DFT results

BiFeAl2O6 in #146, neutral O-site vacancy (4-fold site), 40-atom cell
functional: TASK
remark: not the ground state
total spin moment ms of the cell: 18 Bohr magnetons
largest local spin magnetic moment μ_spin: 4.103 Bohr magnetons

HfPtNiZn in #119
functional: r2SCAN
enthalpy of formation: -0.69 eV/atom

AgAl6 in #166, neutral Ag antisite on the Al site (site 1 of 3), 28-atom cell, Ag-rich
functional: r2SCAN+D3(BJ)
remark: doubtful
formation enthalpy: 0.35 eV

Sc2IrAl in #225, Ta atom occupying a Sc lattice site, 1 in 16
functional: rVV10
density of electronic states g(E) within roughly 0.4 eV on either side of the Fermi level: 0.517 states/eV per atom

FeCo2Ga in #225
functional: PBEsol+DMFT
maximum dynamically screened moment of a d shell in the paramagnetic state: 2.601 Bohr magnetons
max. d-shell μ_inst: 2.801 Bohr magnetons

MoIrCo2 in #123
functional: BEEF-vdW
density of electronic states g(E) within roughly 0.4 eV on either side of the Fermi level: 0.975 states/eV per atom
DOS spin polarization near EF: 2.62 %
largest local spin magnetic moment μ_spin: 0.462 Bohr magnetons

Nb3Se4 in #176
functional: HSEsol
density of electronic states g(E) within roughly 0.4 eV on either side of the Fermi level: 0.300 states/eV per atom

BaCaGe in #62
functional: LDA
remark: doubtful: it includes the strain energy of another functional's geometry
enthalpy of formation: -0.65 eV/atom

Ni3InSnSe2 in R-3m, neutral Sn-on-In antisite, 28-atom cell
functional: PBEsol+DMFT
maximum dynamically screened moment of a d shell in the paramagnetic state: 0.081 Bohr magnetons
max. d-shell μ_inst: 0.980 Bohr magnetons

ordered In0.25Al0.75P0.5Sb0.5 in #156
functional: PBEsol
isotropic shear modulus μ (Hill approximation): 31.62 GPa
modulus of elasticity (Hill average): 81.13 GPa
single-crystal elastic constant C11: 107.7 GPa
single-crystal elastic constant C12: 42.51 GPa
single-crystal elastic constant C13: 33.00 GPa

CaYCu2Ge2 in #164, (11-20) face, 8.4 Å film
functional: PBEsol
density of electronic states g(E) within roughly 0.2 eV on either side of the Fermi level: 0.483 states/eV per atom

PtPd6Cu in #123, Zn atom occupying a Cu lattice site, 1 in 4
functional: r2SCAN+SOC
density of electronic states g(E) within roughly 0.4 eV on either side of the Fermi level: 1.289 states/eV per atom

IrRh2Pt in #123
functional: r2SCAN
computed bandgap energy: 0.00 eV

ZrPt2Si2 in P4/nmm
functional: PBEsol
single-crystal elastic constant C33: 317.0 GPa
single-crystal elastic constant C44: 79.16 GPa
Poisson's ratio (Voigt–Reuss–Hill average): 0.346
longitudinal sound velocity vl (polycrystalline): 5.064 km s⁻¹
polycrystalline transverse sound velocity: 2.459 km s⁻¹
ΘD (elastic): 327.0 K

Mn2NiAs in #216
functional: PBEsol
density of electronic states g(E) within roughly 0.4 eV on either side of the Fermi level: 0.941 states/eV per atom
DOS spin polarization near EF: -1.37 %
largest local spin magnetic moment μ_spin: 2.896 Bohr magnetons

Ti3W5O16 in #1
functional: PBEsol
density of electronic states g(E) within roughly 0.4 eV on either side of the Fermi level: 0.415 states/eV per atom